{"compound": "MgSc3In2", "system": "(10-10)-oriented slab, film thickness ~9 Å, {211}-oriented with respect to the parent cubic axes, Ga in place of the outermost In", "method": "DFT-PBEsol", "mean distance to the closest neighbouring atom [Å]": 2.926, "height difference Δz between the highest and lowest atoms [Å]": 7.134, "substituent–host NN distance in the slab [Å]": 2.782}
{"compound": "CaSn2", "system": "(10-10)-oriented slab, thickness ~12 Å, Ga replacing the outermost Sn atoms", "method": "DFT-PBEsol", "mean distance to the closest neighbouring atom [Å]": 2.873, "height difference Δz between the highest and lowest atoms [Å]": 10.98, "substituent–host NN distance in the slab [Å]": 2.662}
{"compound": "PtTa2S2Se4", "space_group": "C2/m, No. 12", "system": "two-dimensional (2D) nanosheet, N = 2 layers", "method": "r2SCAN+D3(BJ)", "mean distance to the closest neighbouring atom [Å]": 2.456, "height difference Δz between the highest and lowest atoms [Å]": 9.575, "average interlayer spacing [Å]": 6.079}
{"compound": "CrRu3", "space_group": "Imm2, No. 44", "system": "(1 0 0) surface plane, t_film = 5.3 Å", "method": "DFT-r2SCAN", "mean distance to the closest neighbouring atom [Å]": 2.422}
{"compound": "Mn2SnF6", "space_group": "P-31m, No. 162", "system": "(11-20) surface plane, t_film = 5.5 Å", "method": "DFT-HSE06", "mean distance to the closest neighbouring atom [Å]": 2.049, "film thickness (nucleus to nucleus) [Å]": 4.696, "shortest nearest-neighbor distance [Å]": 1.995}
{"compound": "Mn2PtNi9", "space_group": "P-3m1, No. 164", "system": "(0001) surface plane, t_film = 12.3 Å", "method": "DFT-PBEsol", "mean distance to the closest neighbouring atom [Å]": 2.478, "film thickness (nucleus to nucleus) [Å]": 10.41, "shortest nearest-neighbor distance [Å]": 2.463}
{"compound": "MgRhCoSi", "space_group": "F-43m, No. 216", "system": "(1 1 0) surface plane, t_film = 4.1 Å", "method": "DFT-r2SCAN", "mean distance to the closest neighbouring atom [Å]": 2.417, "film thickness (nucleus to nucleus) [Å]": 3.071, "shortest nearest-neighbor distance [Å]": 2.320}
{"compound": "InSnBr3", "space_group": "R-3", "system": "(0001) surface, 14.2 Å film", "method": "DFT-PBEsol", "mean distance to the closest neighbouring atom [Å]": 2.936, "film thickness (nucleus to nucleus) [Å]": 12.73, "shortest nearest-neighbor distance [Å]": 2.864}